Calculated properties

| formula | symmetry | case | functional | remark | largest shift of a host atom [Å] |
|---|---|---|---|---|---|
| Zr3PtN | Cmcm | neutral vacant Zr site (VZr) (14-fold site), 30-atom simulation cell | r2SCAN | - | 0.175 |
| Ti8N3O | C2/m | neutral Ti self-interstitial (Ti_i), 36-atom simulation cell | r2SCAN | - | 0.240 |
| TaWS3Se | Pm | neutral H interstitial (H_i), 24-atom simulation cell | r²SCAN+D3(BJ) | - | 0.045 |
| HfV2WO10 | P4 | neutral vacant O site (Va_O) (next to 1 V), 28-atom simulation cell | r2SCAN | - | 1.024 |
| SrCu2B2O6 | I4/mcm | neutral O interstitial, 44-atom cell | r2SCAN | not the ground state | 1.102 |
| ordered Ga0.625Al0.375As | P1 | neutral Li interstitial (Li_i), 32-atom simulation cell | r2SCAN | - | 0.092 |
| neptunium diarsenide | P4/nmm | neutral As self-interstitial (As_i), 24-atom simulation cell | PBEsol | - | 0.194 |
| Pt4PdS8 | R-3m | neutral Pd self-interstitial (Pd_i), 26-atom simulation cell | r2SCAN | - | 2.092 |
| CaLa6Te8 | I4/mmm | neutral Ca self-interstitial (Ca_i), 30-atom simulation cell | r2SCAN | - | 0.051 |
| Si3CGe2 | C2221 | neutral C on the Si site (CSi) (next to 1 C), 24-atom simulation cell | r2SCAN | - | 0.283 |
| LaFeIn5 | P4/mmm | neutral La interstitial, 28-atom cell | PBEsol | not the ground state | 0.686 |
| Y3AlN | Cmcm | neutral vacant Y site (VY) (14-fold site), 30-atom simulation cell | r2SCAN | - | 0.205 |
| ordered CaIn0.5Ga0.5N | P4mm | neutral H interstitial (H_i), 24-atom simulation cell | r2SCAN | - | 0.173 |
| La2NTe | Cccm | neutral N self-interstitial (N_i), 32-atom simulation cell | r2SCAN | - | 0.268 |
| MgFeCr3AlO8 | R3m | neutral H interstitial, 28-atom cell | r2SCAN | not the ground state | 0.675 |
| MnFe2PtNi12 | I4/mmm | neutral N interstitial (N_i), 32-atom simulation cell | r2SCAN | - | 0.161 |
| Ti4Nb3Pd | Pmmm | neutral Nb vacancy (14-fold site), 32-atom cell | r2SCAN | - | 0.296 |
| Ga5NAs4 | Imm2 | neutral vacant Ga site (VGa) (next to 2 N), 30-atom simulation cell | r2SCAN | - | 0.553 |
| TaMo2 | P-3m1 | neutral B interstitial (B_i), 36-atom simulation cell | r2SCAN | - | 0.455 |
| Sc2Rh5P2 | P4/mmm | neutral B interstitial (B_i), 36-atom simulation cell | r2SCAN | - | 0.305 |
| CsLiZrF6 | P312 | neutral Li self-interstitial (Li_i), 27-atom simulation cell | r2SCAN | - | 1.178 |
| Ba2Au3Sn4Bi | P-4m2 | neutral Ba self-interstitial (Ba_i), 30-atom simulation cell | r2SCAN | doubtful: a reported test of magnetic order or of stability may not show what is said of it | 3.213 |
| Pb4SnS4Se | C2/m | neutral Sn on the Pb site (SnPb) (next to 6 S), 30-atom simulation cell | r2SCAN | doubtful: the cells may differ in a second way, such as a distortion that only some of them made, so their differences needn't come from the stated change | 0.219 |
| lithium borohydride | Ama2 | neutral Cu interstitial (Cu_i), 48-atom simulation cell | PBEsol | - | 2.651 |